First-principles data

isolated slab with 5 metal-atom layers built from bulk non-polar Pbcn HfO$_{2}$ in the (101) orientation, indexing cell: 4.9 × 5.7 × 5.2 Å, adsorbates: none | HSE06 on r2SCAN+rVV10 geometries (remark: not checked against measurements) | surface energy (mean of both faces): 1.67 J/m² | energy relative to the bulk monoclinic (P21/c) phase: 917.6 meV per cation | energy of the crystal that it was cut from relative to the bulk monoclinic (P21/c) phase: 65.5 meV per cation | magnitude of the difference between its faces' vacuum levels: 0.00 eV
Al2O3 on In-terminated InAs(001), As atom (bonded to 4 In at 2.63 to 2.64 Å; 8.2 Å into the InAs from the interface) in a stack | r2SCAN ΔSCF on HSE06 geometries (remark: atoms' shifts narrowly missed their lab check; one small model of the interface) | core-level As 3d binding-energy shift (relative to the mean line inside the InAs): -0.01 eV
gaseous WF5, 10 Pa in 100 Pa of N2 | unimolecular rate theory on ωB97M-V//PBE0-D3(BJ) (remark: this method missed its lab check on main-group rates) | log10 of an upper bound on the total one-step unimolecular decomposition rate in s⁻¹ (100 °C): -46.0 | log10 of an upper bound on the total one-step unimolecular decomposition rate in s⁻¹ (200 °C): -32.9 | log10 of an upper bound on the total one-step unimolecular decomposition rate in s⁻¹ (300 °C): -24.3 | log10 of an upper bound on the total one-step unimolecular decomposition rate in s⁻¹ (400 °C): -18.3
Ru (0001), bare, reaction Ru(EtCp)2 → C14H17Ru* + H* (by C-H scission; Ru(EtCp)2 = bis(ethylcyclopentadienyl)ruthenium) at a full inhibitor layer of benzenethiol (bound by PhSH → C6H5* + S* + ½ H2; 1.9 per nm²), 1.57 nm² surface unit cell, gas-phase pressure of 10 Pa | transition-state theory on rev-vdW-DF2//r2SCAN+rVV10 (remark: not checked against measurements; an unconfirmed saddle; the inhibitors move aside, over an unknown barrier; with estimated vibrations) | Arrhenius activation energy of the reaction from the adsorbed state (250 °C): 3.08 eV | log10 of the rate constant of the reaction from the adsorbed state in s⁻¹ (250 °C): -16.9 | log10 of the reverse rate constant in s⁻¹ (250 °C): -2.4 | log10 of the reaction probability per collision (250 °C): -28.8
a-Si$_{2}$N$_{2}$O (NH$_{2}$: 1.7 nm⁻², OH: 3.4 nm⁻², NH: 3.4 nm⁻²), HfCl4 adsorbed on a full inhibitor layer of (dimethylamino)trimethylsilane (bound by SiMe3(NMe2) + H* → SiC3H9* + C2H7N; 2.5 per nm²), less one molecule per cell,, 1.18 nm² surface unit cell | rev-vdW-DF2//r2SCAN+rVV10 (remark: not checked against measurements; one patch of a glass that a learned potential made; the slab has a lower form) | molecular adsorption energy (negative if bound): -0.83 eV
Si0.5Ge0.5(100)-(2×1), with one H on each dimer atom, then modified (added HCl: 2.4 per nm²), recoil ejection of SiCl3 from the surface, kick along the outward normal to the group SiCl3 as a whole, which has 1 Si-Ge bond to the surface and whose Si lies 1.08 Å below the highest atom, 1.22 nm² cell at 0 K | r2SCAN+rVV10 on r2SCAN geometries (remark: not checked against measurements) | frozen-atom removal energy (to take neutral SiCl3 far away with every atom frozen): 3.04 eV
gaseous AsMe3 | PBE0-D3(BJ) | dipole moment: 0.94 D | HOMO energy: -6.54 eV | calculated HOMO-LUMO gap: 6.38 eV | zero-point energy: 290.5 kJ/mol | standard entropy at 298 K: 335 J/(mol K) | harmonic wavenumber of the strongest infrared band: 903 cm-1
amorphous oxide of In and Ga in the atomic ratio 1:1, O atom (bonded to 3 In; 3.91 Å from the defect) at an O vacancy holding two H (charge 0; as two H on metals; the missing O was bonded to 2 In and 1 Ga; nearest metals Ga at 1.9 Å, In at 2.1 Å, In at 2.2 Å, Ga at 3.6 Å and In at 3.7 Å) | LAK on r2SCAN geometries (remark: such values missed their lab check; a learned potential made the glass) | quadrupole coupling C_Q of ¹⁷O: 5.43 MHz
gas-phase reaction [BH2(NH2)]2 → 2 BH2(NH2) | ωB97M-V//PBE0-D3(BJ) (remark: not checked against measurements) | dissociation enthalpy at 298 K: 65.0 kJ/mol | Gibbs energy of reaction at 298 K and 1 bar: 11 kJ/mol | Gibbs energy of reaction at 500 K and 1 bar: -27 kJ/mol | Gibbs energy of reaction at 700 K and 1 bar: -65 kJ/mol
gaseous 1-isopropylcyclopentadiene (iPrCpH), C atom (bonded to 2 H and 2 C), isolated, in vacuum | RPBE ΔSCF on r2SCAN+rVV10 geometries | core-level C 1s binding energy (from the vacuum level, calibrated to one measured line): 290.56 eV | core-level C 1s binding-energy shift (relative to C bonded to 4 H in gaseous CH4): -0.28 eV
Si$_{3}$N$_{4}$/Si(111), Si atom (bonded to 1 H at 1.47 Å and 3 N at 1.69 to 1.79 Å; 1.7 Å from the defect's centre; 3.6 Å into the amorphous Si3N4 from the interface) at an N dangling bond (backed by three Si) (charge -1; 5.1 Å into the amorphous Si3N4 from the interface) in a stack | r2SCAN ΔSCF on HSE06 geometries (remark: atoms' shifts narrowly missed their lab check; one small model of the interface; the frozen core made Si's shifts 12% too large in test molecules; includes this model's interface dipole) | core-level Si 2p binding-energy shift (relative to the mean line inside the Si without the defect): 1.50 eV
Al(CH$_{3}$)$_{3}$F(ads) → Al(CH$_{3}$)$_{3}$(ads) + F(ads) on Al-terminated γ-TiAl(110) | RPBE//rev-vdW-DF2 (remark: the surface itself rearranges; DFT didn't follow the whole path; further bonds break past the saddle) | activation barrier from the adsorbed reactant: 1.17 eV
one Ti atom on free-standing monolayer 1H-MoS2 with O in place of both S atoms of one column | rev-vdW-DF2 on r2SCAN+rVV10 geometries (remark: the same calculation in r2SCAN+rVV10 missed its lab check; a lower state that displaces an atom of the sheet isn't counted) | binding energy (at its deepest site, against the free atom, positive if bound): 3.80 eV | energy relative to an adatom on the pristine sheet (at its deepest site): -1.08 eV
MoO$_{2}$Br$_{2}$ on H/Mo(110) at an H precoverage of 5.3 atoms/nm², 1.12 nm² surface supercell | r2SCAN+rVV10//rev-vdW-DF2 (remark: the same calculation in rev-vdW-DF2 missed its lab check on clean surfaces; it may split as it lands) | adsorption energy (negative if bound): -5.95 eV | change in adsorption energy from the clean surface (positive if weaker): 0.10 eV
amorphous InGaZnO4 of low density (5.24 g/cm³), Ga atom (with a share of the trapped electrons; neighbours O at 1.91, 1.92 and 1.94 Å; nearest metal Zn at 2.51 Å; 1.72 Å from the defect) at an O vacancy holding one H (charge -1; as H on metal; the missing O was bonded to 1 Ga and 2 Zn; nearest metals Zn at 1.6 Å, Ga at 1.7 Å, Zn at 2.1 Å, Zn at 2.8 Å and Zn at 3.7 Å) | r2SCAN ΔSCF (remark: not checked against measurements; a learned potential made the glass; it may ionize in a larger cell; metals trap two of the electrons, and in HSE06 such forms are almost never as stable as charge +1; without the cell's charged background, about 0.2 eV higher per unit of positive charge) | core-level Ga 2p binding-energy shift (relative to its element's mean in the defect-free film): -0.71 eV
fluorine diffusing along a symmetric Σ3 (112)[1-10] tilt grain boundary in BCC tungsten | r²SCAN (remark: this method missed its lab check) | energy of the substitutional F above the most stable state of F there: 0.00 eV | energy of the interstitial F above the most stable state of F there: 0.21 eV
the 180° domain wall on (11-20) in wurtzite ZnO, the armchair inversion boundary, at +2% biaxial strain across the polar axis | GGA-PBEsol (remark: not checked against measurements) | wall energy: 160.5 mJ/m² | barrier for the whole wall to move one step: 98.4 mJ/m² | change in polarization across the wall: 153.9 μC/cm²
pair of neutral Cs and Ir atoms in vacuum, lowest-lying state found, central collision (b = 0), energy in the centre-of-mass frame | scalar-relativistic MP2 (remark: not checked against measurements) | distance of closest approach (at 300 eV): 1.026 Å
fluorite-type ScH2 in Fm-3m, r2SCAN structure | r2SCAN + Boltzmann transport with a constant mean free path (remark: not checked against measurements) | transverse orbital magnetoresistance Δρ/ρ (averaged over three axes, with field times mean free path at 100 T nm): 0.047 % | transverse orbital magnetoresistance Δρ/ρ (averaged over three axes, with field times mean free path at 1000 T nm): 4.2 % | longitudinal orbital magnetoresistance Δρ/ρ (averaged over three axes, with field times mean free path at 100 T nm): 0.057 % | longitudinal orbital magnetoresistance Δρ/ρ (averaged over three axes, with field times mean free path at 1000 T nm): 4.9 %
CaRhIn$_{4}$ in #51, crystal structure from r²SCAN, cell edges b, c, a in order of increasing length | r2SCAN + spin-orbit coupling | product ρλ of resistivity and mean free path (constant mean free path, along a): 43.7 ×10⁻¹⁶ Ω m² | product ρλ of resistivity and mean free path (constant mean free path, along b): 20.2 ×10⁻¹⁶ Ω m² | product ρλ of resistivity and mean free path (constant mean free path, along c): 36.2 ×10⁻¹⁶ Ω m² | product ρλ of resistivity and mean free path (constant mean free path, from the conductivity's mean over directions): 30.0 ×10⁻¹⁶ Ω m²
substitutional C at the Ti site 3.8 Å below the Si/Ti-terminated Ti$_{5}$Si$_{3}$(0001) surface, C moves off-site on relaxation | RPBE on rescaled rev-vdW-DF2 geometries (remark: the same calculation in rev-vdW-DF2 missed its lab check on pure metals) | substitution energy (C taken from gaseous CH4 minus 2 H2, Ti returned to solid Ti): 5.45 eV
extra zinc atom in H-free silicon oxycarbide glass containing 9% C, charge q = 0, average of all cells | r²SCAN (remark: the glass is a bond-switching model) | Bader charge of Zn (at the transition state of migration): 0.38 e | net spin moment (at the transition state of migration): 0 μB | distance from Zn to its nearest atom (at the transition state of migration): 2.34 Å | strain energy of the glass (at the transition state of migration): 1.71 eV
amorphous SiBCN with 8% H (modelled as Si28B24N54C8H10), reaction B-C + NH3 → B-NH2 + H-C of one molecule with one B-C bond, at one 1.57 Å bond picked as typical, with the attacked B bonded to 2 N and 1 C, and the leaving C to 2 B and 2 Si at angles of 108°, 113° and 114° to the bond | r2SCAN+rVV10 (remark: barely checked against measurements; the glass is a bond-switching model; this glass's gap and easiest reactions may be those of defects; probably about 0.2 eV too low, to judge by coupled cluster on molecules) | transition-state energy (relative to the free gas and the empty glass): 1.76 eV | activation barrier (from the molecule's lowest state beside the bond): 2.08 eV
cleavage of the Sn–O bond by aqueous OH⁻ in the Sn(OH)$_{3}$-OSn(OH)$_{3}$ cluster model of SnO$_{2}$, explicit solvation by 3 extra waters, 1 molar etchant, hydrolytic mechanism | LC-ωPBE-D3(BJ)/SMD//B3LYP-D4 (remark: this method missed its lab check; includes the metal's uptake of water; the metal may hold too few waters; forms with a further bridge, which can be much lower, were left out) | Gibbs energy of the reactant complex relative to the separated reactants (25 °C): -122.6 kJ/mol | Gibbs energy of the transition state relative to the separated reactants (Sn-O breaks, 25 °C): -79.1 kJ/mol | Gibbs energy of the product complex relative to the separated reactants (25 °C): -87.4 kJ/mol